Simulation summary

Formula & Symmetry & Functional & Bulk elastic modulus [GPa] \\
\hline
ZnSnPAs & P3m1, No. 156 & DFT-PBEsol & 62 \\